DFT results

At the GGA-PBEsol level, PdNiCuSn (space group I-4m2) shows an elastic constant C13 of 155.1 GPa, an elastic constant C33 of 214.3 GPa, an elastic constant C44 of 69.59 GPa, a Drude plasma energy (mean over directions) of 6.539 eV, a Drude plasma energy (in the basal plane) of 5.722 eV and a Drude plasma energy (along c) of 7.925 eV. At the r²SCAN level, Ag3Al (space group Cmmm) (constrained to the Zn3Al lattice) (remark: doubtful) shows a mean Fermi velocity of 10.60 10⁵ m/s. According to r²SCAN, Ti2Si (space group P-62m) has a volume of 15.7 Å³/atom. According to GFN1-xTB (tight binding), TiSi3C4 (space group P3m1) (+0.8% strain applied along the [1-100] axis) has a volume of 11.4 Å³/atom. At the PBEsol+SOC level, Cs2MoBr5 (space group P4/mmm) (remark: not the ground state) shows a net magnetic moment of 0.37 μB/atom. At the r²SCAN level, Ni2AuAg3 (space group P4/mmm) shows a volume of 15.0 Å³/atom. At the r2SCAN+D3(BJ)-ATM level, Cd3BeS2Se2 (space group R3m) shows a volume of 23.8 Å³/atom. At the PET-OMat-S (machine-learned potential) level, Ca2Rh3Ni (space group R-3m) shows a shear modulus (Hill average) of 54.35 GPa, a Young's modulus (Hill average) of 140.7 GPa, an elastic constant C11 of 199.6 GPa, an elastic constant C12 of 89.49 GPa, an elastic constant C13 of 66.14 GPa and an elastic constant C33 of 187.7 GPa. According to DD-RSH-CAM, Ba2Sb2O7 (space group Imma) has a calculated band gap of 4.46 eV. According to r²SCAN, Ga5PAs3Sb (space group R3m) (+0.75% uniaxial strain along [11-20]) has a lowest optical phonon at the zone centre (negative if imaginary) of 41.04 cm⁻¹. At the HSE level, Tl3VSe2S2 (space group Fmm2) shows an energy of mixing from Tl3VS4 and Tl3VSe4 in the I-43m structure of -2.313 meV/atom. According to r2SCAN+D3(BJ), ZrTe2S6 (space group C2/m) ((001) biaxial strain, ε = -2%) has a lattice constant a of 11.82 Å, a lattice constant b of 3.673 Å, a lattice constant c of 10.68 Å, a density of 4.209 g/cm³, a mean distance to the nearest neighbour of 2.599 Å and a shortest distance from Zr to its first shell of neighbours of 2.574 Å. According to r²SCAN, A15 Ta3Au has a lattice constant a of 5.210 Å, a density of 17.37 g/cm³, a mean distance to the nearest neighbour of 2.682 Å, a shortest distance from Au to its first shell of neighbours of 2.913 Å and a longest distance from Au to its first shell of neighbours of 2.913 Å. Measurements on it find a = 5.222 Å (Cr3Si type). At the r²SCAN level, PdNiF6 (space group R-3) (remark: without LO-TO splitting) shows a highest zone-center phonon frequency of 569 cm-1. At the r2SCAN+SOC level, GaGeSb (space group R-3m) shows a density of states within about 0.2 eV of the Fermi level of 0.064 states/eV per atom. According to GGA-PBEsol, Cu2HgIn2S5 (space group Cm) has a volume of 21.6 Å³/atom. According to GGA-PBEsol, Ba2GeSe4 (space group Ama2) (-0.8% biaxial strain in the (001) plane) has a lowest optical phonon at the zone centre (negative if imaginary) of 29.92 cm⁻¹, a mean electronic relative permittivity of 6.347 and a long-wavelength refractive index (mean over directions) of 2.519. According to GGA-PBEsol, Li3TlI4 (space group Cmmm) has a formation energy of -1.17 eV/atom. At the DD-r2SCANH level, ordered In0.2Al0.8As0.4P0.6 (space group R3m) shows a calculated band gap of 2.21 eV. According to LDA, SnGeSi (space group C2/m) (-2.4% biaxial strain in the (100) plane) has a density of states within about 0.2 eV of the Fermi level of 0.035 states/eV per atom, an energy relative to the unstrained cell of 13.66 meV/atom and a mean in-plane stress, positive in tension of -3.786 GPa. According to r²SCAN, Y2BC3 (space group Imm2) (remark: doubtful: the cell and its end members may not have kept one structure) has an energy of mixing from YB2 and YC2 in the P6/mmm structure of 273.0 meV/atom. According to MACE-MPA-0 (machine-learned potential), Ag2CdGeS4 (space group I-4) has a lowest optical phonon at the zone centre (negative if imaginary) of 33.17 cm⁻¹. At the rVV10 level, ordered Sc2Se1.5Te1.5 (space group Cm) shows a calculated smallest direct gap of 0.329 eV. According to r²SCAN, CaTlN (space group P4/nmm) (remark: without LO-TO splitting) has a highest zone-center phonon frequency of 584 cm-1.